aqueous conversion of [Cu(NH3)4(H2O)2]²⁺ (octahedral, doublet) to [Cu(NH3)4]²⁺ (square planar, doublet), stoichiometry completed with H₂O(l) / PBE0-D3(BJ)/SMD//B3LYP-D4 with no outer waters (remark: not checked against measurements) / standard Gibbs energy change at 25 °C: -1.7 kJ/mol
the aqueous conversion of [Mg(NH2OH)(OH)(H2O)4]⁺ (octahedral, singlet, ligand bound by 1 amine N, protonated at O on N) to [Mg(NH2OH)(OH)(H2O)3]⁺ (trigonal bipyramidal, singlet, ligand bound by 1 amine N, protonated at O on N), balanced by liquid water; ligand, in any protonation state: hydroxylamine / LC-ωPBE-D3(BJ)/SMD//B3LYP-D4 with no outer waters (remark: not checked against measurements) / standard Gibbs energy change at 25 °C: 16.9 kJ/mol
the aqueous conversion of [Zn(C2H4NO2)(OH)(H2O)3] (octahedral, singlet, ligand bound by 1 amine N and 1 carboxyl O) to [Zn(C2H4NO2)(OH)(H2O)2] (trigonal bipyramidal, singlet, ligand bound by 1 amine N and 1 carboxyl O), balanced by liquid water; ligand, in any protonation state: glycinate / ωB97M-V/SMD//B3LYP-D4 with 12 explicit outer waters and a learned potential's vibrations (remark: not checked against measurements; unsure by about 10 kJ/mol) / standard Gibbs energy change at 25 °C: 4.0 kJ/mol
aqueous conversion of [In(C2H3O2)(H2O)5]²⁺ (octahedral, singlet, ligand bound by 1 carboxyl O) to [In(C2H3O2)(H2O)5]²⁺ (pentagonal bipyramidal, singlet, ligand bound by 2 carboxyl O), ligand, in any protonation state: acetate / r²SCAN-D4/SMD//B3LYP-D4 with no outer waters (remark: not checked against measurements) / standard Gibbs energy change at 25 °C: 0.1 kJ/mol
the aqueous conversion of [Zn(C2O4)2(H2O)]²⁻ (trigonal bipyramidal, singlet, ligand bound by 4 carboxyl O) to [Zn(C2O4)2(H2O)2]²⁻ (octahedral, singlet, ligand bound by 4 carboxyl O), balanced by liquid water; ligand, in any protonation state: oxalate / PBE0-D3(BJ)/SMD//B3LYP-D4 with no outer waters (remark: not checked against measurements) / standard Gibbs energy change at 25 °C: 9.8 kJ/mol
aqueous conversion of [Sn(C3H4N2)(H2O)3]²⁺ (distorted seesaw, singlet, ligand bound by 1 ring N, protonated at ring N) to [Sn(C3H4N2)(H2O)5]²⁺ (pentagonal pyramidal, singlet, ligand bound by 1 ring N, protonated at ring N), balanced by liquid water; ligand, in any protonation state: imidazole / LC-ωPBE-D3(BJ)/SMD//B3LYP-D4 with no outer waters (remark: not checked against measurements) / standard Gibbs energy change at 25 °C: 23.6 kJ/mol
aqueous conversion of [Pb(C2H7NO)(H2O)4]²⁺ (distorted pentagonal pyramidal, singlet, ligand bound by 1 alcohol OH and 1 amine N, protonated at coordinated alcohol O) to [Pb(C2H7NO)(H2O)2]²⁺ (seesaw, singlet, ligand bound by 1 alcohol OH and 1 amine N, protonated at coordinated alcohol O), balanced by liquid water; ligand, in any protonation state: ethanolamine / ωB97M-V/SMD//B3LYP-D4 with no outer waters (remark: not checked against measurements) / standard Gibbs energy change at 25 °C: -7.5 kJ/mol
aqueous conversion of [In(C5H10NO2S)(H2O)4]²⁺ (pentagonal bipyramidal, singlet, ligand bound by 1 amine N, 1 carboxyl O and 1 thioether S) to [In(C5H10NO2S)(H2O)3]²⁺ (octahedral, singlet, ligand bound by 1 amine N, 1 carboxyl O and 1 thioether S), balanced by liquid water; ligand, in any protonation state: L-methioninate / r²SCAN-D4/SMD//B3LYP-D4 with no outer waters (remark: not checked against measurements) / standard Gibbs energy change at 25 °C: -6.4 kJ/mol
aqueous conversion of [Cu(C3H3NS)(H2O)5]²⁺ (octahedral, doublet, ligand bound by 1 ring N) to [Cu(C3H3NS)(H2O)3]²⁺ (square planar, doublet, ligand bound by 1 ring N), balanced by liquid water; ligand, in any protonation state: thiazole / r²SCAN-D4/SMD//B3LYP-D4 with no outer waters (remark: not checked against measurements) / standard Gibbs energy change at 25 °C: 27.7 kJ/mol
the aqueous conversion of [TeO(OH)2(H2O)] (seesaw, singlet) to [TeO(OH)2] (trigonal pyramidal, singlet), balanced by liquid water / r²SCAN-D4/SMD//B3LYP-D4 with no outer waters (remark: not checked against measurements) / standard Gibbs energy change at 25 °C: -5.8 kJ/mol
aqueous conversion of [VOF4(H2O)]⁻ (distorted octahedral, singlet) to [VOF4]⁻ (square pyramidal, singlet), stoichiometry completed with H₂O(l) / r²SCAN-D4/SMD//B3LYP-D4 with no outer waters (remark: not checked against measurements) / standard Gibbs energy change at 25 °C: -4.6 kJ/mol
aqueous conversion of [CuI(H2O)4]⁺ (square pyramidal, doublet) to [CuI(H2O)5]⁺ (octahedral, doublet), stoichiometry completed with H₂O(l) / PBE0-D3(BJ)/SMD//B3LYP-D4 with no outer waters (remark: not checked against measurements) / standard Gibbs energy change at 25 °C: 4.8 kJ/mol
aqueous conversion of [Cu(C3H3NS)(H2O)5]²⁺ (octahedral, doublet, ligand bound by 1 ring N) to [Cu(C3H3NS)(H2O)4]²⁺ (square pyramidal, doublet, ligand bound by 1 ring N), balanced by liquid water; ligand, in any protonation state: thiazole / PBE0-D3(BJ)/SMD//B3LYP-D4 with no outer waters (remark: not checked against measurements) / standard Gibbs energy change at 25 °C: -1.4 kJ/mol
aqueous conversion of [Co(CH2N5)(OH)(H2O)3] (trigonal bipyramidal, quartet, ligand bound by 1 ring N) to [Co(CH2N5)(OH)(H2O)2] (tetrahedral, quartet, ligand bound by 1 ring N), balanced by liquid water; ligand, in any protonation state: 5-aminotetrazolate / ωB97M-V/SMD//B3LYP-D4 with no outer waters (remark: not checked against measurements) / standard Gibbs energy change at 25 °C: 1.9 kJ/mol
aqueous conversion of [SbCl2(OH)(H2O)] (seesaw, singlet) to [SbCl2(OH)] (trigonal pyramidal, singlet), stoichiometry completed with H₂O(l) / ωB97M-V/SMD//B3LYP-D4 with no outer waters (remark: not checked against measurements) / standard Gibbs energy change at 25 °C: -3.2 kJ/mol
aqueous conversion of [WO2(C3H3O4)(OH)(H2O)] (distorted octahedral, singlet, ligand bound by 2 carboxyl O, protonated at carboxyl O) to [WO2(C3H3O4)(OH)(H2O)] (octahedral, singlet, ligand bound by 2 carboxyl O, protonated at carboxyl O), ligand, in any protonation state: malonate / PBE0-D3(BJ)/SMD//B3LYP-D4 with no outer waters (remark: not checked against measurements) / standard Gibbs energy change at 25 °C: 11.2 kJ/mol
aqueous conversion of [Co(H2PO4)(H2O)5]²⁺ (octahedral, singlet, ligand bound by 1 phosphoryl O, protonated at phosphoryl O ×2) to [Co(H3PO4)(OH)(H2O)4]²⁺ (octahedral, quintet, ligand bound by 1 phosphoryl O, protonated at phosphoryl O ×3), balanced by liquid water; ligand, in any protonation state: phosphate / PBE0-D3(BJ)/SMD//B3LYP-D4 with no outer waters (remark: not checked against measurements) / standard Gibbs energy change at 25 °C: 2.8 kJ/mol
the aqueous conversion of [Nb(C6H6O7)(OH)3] (distorted octahedral, singlet, ligand bound by 1 alcohol O and 2 carboxyl O, protonated at carboxyl O ×2) to [NbO(C6H6O7)(OH)(H2O)2] (octahedral, singlet, ligand bound by 1 alcohol O and 1 carboxyl O, protonated at carboxyl O ×2), balanced by liquid water; ligand, in any protonation state: citrate / LC-ωPBE-D3(BJ)/SMD//B3LYP-D4 with no outer waters (remark: not checked against measurements) / standard Gibbs energy change at 25 °C: 18.9 kJ/mol
aqueous conversion of [RuO3(OH)(H2O)]⁻ (trigonal bipyramidal, triplet) to [RuO2(OH)3]⁻ (trigonal bipyramidal, singlet), stoichiometry completed with H₂O(l) / ωB97M-V/SMD//B3LYP-D4 with no outer waters (remark: not checked against measurements) / standard Gibbs energy change at 25 °C: 10.5 kJ/mol
the aqueous conversion of [Ca(C2O4)(H2O)6] (square antiprismatic, singlet, ligand bound by 2 carboxyl O) to [Ca(C2O4)(H2O)5] (capped trigonal prismatic, singlet, ligand bound by 2 carboxyl O), balanced by liquid water; ligand, in any protonation state: oxalate / ωB97M-V/SMD//B3LYP-D4 with 12 explicit outer waters and a learned potential's vibrations (remark: not checked against measurements; unsure by about 10 kJ/mol) / standard Gibbs energy change at 25 °C: 15.0 kJ/mol
aqueous conversion of [Cu(H2PO2)(H2O)5]⁺ (octahedral, doublet, ligand bound by 1 O) to [Cu(H2PO2)(H2O)4]⁺ (square pyramidal, doublet, ligand bound by 1 O), balanced by liquid water; ligand, in any protonation state: hypophosphite / ωB97M-V/SMD//B3LYP-D4 with no outer waters (remark: not checked against measurements) / standard Gibbs energy change at 25 °C: 3.2 kJ/mol
the aqueous conversion of [WO2(H3SiO4)(OH)(H2O)2] (distorted octahedral, singlet, ligand bound by 1 O, protonated at O ×3) to [WO2(H3SiO4)(OH)(H2O)] (trigonal bipyramidal, singlet, ligand bound by 1 O, protonated at O ×3), balanced by liquid water; ligand, in any protonation state: silicate / LC-ωPBE-D3(BJ)/SMD//B3LYP-D4 with no outer waters (remark: not checked against measurements) / standard Gibbs energy change at 25 °C: 11.1 kJ/mol
aqueous conversion of [Zr(O2)(H2O)6]²⁺ (distorted dodecahedral, singlet, ligand bound by 2 O) to [Zr(HO2)(OH)(H2O)4]²⁺ (pentagonal bipyramidal, singlet, ligand bound by 1 O and 1 OH, protonated at coordinated O), balanced by liquid water; ligand, in any protonation state: peroxide / LC-ωPBE-D3(BJ)/SMD//B3LYP-D4 with no outer waters (remark: not checked against measurements) / standard Gibbs energy change at 25 °C: 1.2 kJ/mol
aqueous conversion of [Hg(C3H4N2)(OH)(H2O)]⁺ (T-shaped, singlet, ligand bound by 1 ring N, protonated at ring N) to [Hg(C3H4N2)(OH)]⁺ (linear, singlet, ligand bound by 1 ring N, protonated at ring N), balanced by liquid water; ligand, in any protonation state: imidazole / r²SCAN-D4/SMD//B3LYP-D4 with no outer waters (remark: not checked against measurements) / standard Gibbs energy change at 25 °C: -1.7 kJ/mol
aqueous conversion of [Sb(NH2OH)(OH)3] (seesaw, singlet, ligand bound by 1 amine N, protonated at O on N) to [Sb(NH2O)(OH)2] (trigonal pyramidal, singlet, ligand bound by 1 O on N), balanced by liquid water; ligand, in any protonation state: hydroxylamine / PBE0-D3(BJ)/SMD//B3LYP-D4 with no outer waters (remark: not checked against measurements) / standard Gibbs energy change at 25 °C: 1.7 kJ/mol
aqueous conversion of [InCl4(H2O)2]⁻ (distorted octahedral, singlet) to [InCl4(H2O)]⁻ (trigonal bipyramidal, singlet), stoichiometry completed with H₂O(l) / LC-ωPBE-D3(BJ)/SMD//B3LYP-D4 with no outer waters (remark: not checked against measurements) / standard Gibbs energy change at 25 °C: -7.7 kJ/mol
reaction [InF4(H2O)2]⁻ (octahedral, singlet) → [InF4(H2O)]⁻ (trigonal bipyramidal, singlet) in water, stoichiometry completed with H₂O(l) / r²SCAN-D4/SMD//B3LYP-D4 with no outer waters (remark: not checked against measurements) / standard Gibbs energy change at 25 °C: 13.9 kJ/mol
aqueous conversion of [Sr(H3SiO4)(H2O)6]⁺ (distorted dodecahedral, singlet, ligand bound by 1 O and 1 OH, protonated at O ×2 and coordinated O) to [Sr(H3SiO4)(H2O)7]⁺ (dodecahedral, singlet, ligand bound by 1 O, protonated at O ×3), balanced by liquid water; ligand, in any protonation state: silicate / LC-ωPBE-D3(BJ)/SMD//B3LYP-D4 with no outer waters (remark: not checked against measurements) / standard Gibbs energy change at 25 °C: 8.8 kJ/mol
aqueous conversion of [Ce(C2O4)(H2O)6]²⁺ (square antiprismatic, singlet, ligand bound by 2 carboxyl O) to [Ce(C2HO4)(OH)(H2O)6]²⁺ (tricapped trigonal prismatic, singlet, ligand bound by 2 carboxyl O, protonated at carboxyl O), balanced by liquid water; ligand, in any protonation state: oxalate / PBE0-D3(BJ)/SMD//B3LYP-D4 with no outer waters (remark: not checked against measurements) / standard Gibbs energy change at 25 °C: 28.0 kJ/mol
aqueous conversion of [Ge(C2O4)(OH)3(H2O)]⁻ (distorted octahedral, singlet, ligand bound by 2 carboxyl O) to [Ge(C2O4)(OH)3]⁻ (trigonal bipyramidal, singlet, ligand bound by 2 carboxyl O), balanced by liquid water; ligand, in any protonation state: oxalate / ωB97M-V/SMD//B3LYP-D4 with no outer waters (remark: not checked against measurements) / standard Gibbs energy change at 25 °C: -12.4 kJ/mol
aqueous conversion of [NiCl3(H2O)3]⁻ (octahedral, triplet) to [NiCl3(H2O)]⁻ (tetrahedral, triplet), stoichiometry completed with H₂O(l) / ωB97M-V/SMD//B3LYP-D4 with no outer waters (remark: not checked against measurements) / standard Gibbs energy change at 25 °C: 10.5 kJ/mol
aqueous conversion of [Pb(C6H5N3)(H2O)4]²⁺ (roughly square pyramidal, singlet, ligand bound by 1 ring N, protonated at ring N) to [Pb(C6H5N3)(H2O)5]²⁺ (octahedral, singlet, ligand bound by 1 ring N, protonated at ring N), balanced by liquid water; ligand, in any protonation state: benzotriazole / PBE0-D3(BJ)/SMD//B3LYP-D4 with no outer waters (remark: not checked against measurements) / standard Gibbs energy change at 25 °C: 12.5 kJ/mol